Calculated properties

Calculations on a Ga atom occupying a Hf lattice site in HfZrO₄ (hafnium zirconate) [No. 65] with HSE (remark: a charge may not be stable; the carriers may be the host's own; the host's gap may be too narrow; not checked against measurements) yield a transition level below conduction band (-1/-3) of 0.14 eV.
Calculations on a substitutional chlorine impurity (Cl_O) in an amorphous oxide of Ga and Zn in the atomic ratio 1:1 (at an O site with original bond lengths of 1.83 and 1.88 Å (Ga–O) and 1.99 Å (Zn–O)) with r²SCAN (remark: a learned potential made the glass; not checked against measurements; one site in one model; one of its charges may have a lower form; includes a lasting rearrangement of the glass) yield a transition level below conduction band (+1/-1) of -0.39 eV.
With HSE, we obtain for H at an interstitial site in a-SnO₂ (independent structural model 2 with 156 atoms) (remark: a learned potential made the glass; not checked against measurements; the RPA puts such levels lower in energy) a transition level below conduction band (+1/-1, between each charge's most stable site, counting only the hydride at -1) of -1.32 eV and a transition level below conduction band (+1/-1, between each charge's most stable site) of -0.62 eV.
With HISS, we obtain for hydrogen interstitial (H_i) in amorphous Sn-Zn oxide with Sn:Zn = 1:1 (independent structural model 1 with 155 atoms) (remark: a learned potential made the glass; not checked against measurements) a transition level below conduction band (+1/-1, between each charge's most stable site, counting only the hydride at -1) of -0.79 eV and a transition level below conduction band (+1/-1, between each charge's most stable site) of -0.28 eV.
Calculations on interstitial O in amorphous InGaZnO4 (cooled at 270 K/ps) (at a site where it rests at charge 0 as a peroxide ion, with O bonded to Ga at 1.84 Å, Zn at 2.01 Å, and O bonded to In at 2.13 Å) with HSE06 (relaxed in HSE06) (remark: a learned potential made the glass; not checked against measurements, and a related check on crystals missed; one site in one model; a lower form of another sort isn't counted) yield a transition level below conduction band (-1/-2) of 1.50 eV and a transition level above valence band (-1/-2) of 0.91 eV.
With HSE06 (relaxed in HSE06), we obtain for a substitutional nitrogen impurity (N_O) in an amorphous oxide of In and Ga in the atomic ratio 1:5 (O site, originally CN = 3 with r(O–Ga) = 1.84, 1.91, 1.95 Å) (remark: a learned potential made the glass; not checked against measurements, and a related check on crystals missed; one site in one model) a transition level below conduction band (+1/0) of 1.38 eV, a transition level below conduction band (0/-1) of 1.34 eV, a transition level above valence band (+1/-1) of 1.69 eV, a transition level above valence band (+1/0) of 1.67 eV and a transition level above valence band (0/-1) of 1.71 eV.
Calculations on Si in an interstitial position in B-niobia [No. 15] with DD-RSH-CAM (remark: a lower state may be missing; a less sure level; this method missed its lab check) yield a transition level below conduction band (+4/+3) of 1.09 eV and a transition level below conduction band (+3/+2) of 0.19 eV.
Calculations on one H atom captured in an O vacancy in a-InSnZnO_x (In:Sn:Zn = 4:1:1) (site average) with r²SCAN (remark: a learned potential made the glass; not checked against measurements; the RPA puts such levels lower in energy; some of its traps are shallow in r2SCAN, and may ionise in a larger cell; leaves out sites that trap nothing; at some sites another trap is over 1 eV lower) yield a transition level below conduction band (+1/-1) of -1.22 eV and a transition level below conduction band (+1/-1, after any downhill hop at each charge) of -1.47 eV.
With HSE06 (relaxed in HSE06), we obtain for oxygen interstitial (O_i) in amorphous In-Zn oxide with In:Zn = 1:3 (where at net charge 0 the defect is a peroxide dumbbell, its two O ends bound to Zn at 1.98/2.04/2.42 Å and 1.98/2.04 Å respectively) (remark: a learned potential made the glass; not checked against measurements, and a related check on crystals missed; one site in one model; includes a lasting rearrangement of the glass) a transition level below conduction band (0/-1) of 0.06 eV, a transition level below conduction band (-1/-2) of 1.05 eV, a transition level above valence band (0/-2) of 1.58 eV and a transition level above valence band (0/-1) of 2.07 eV.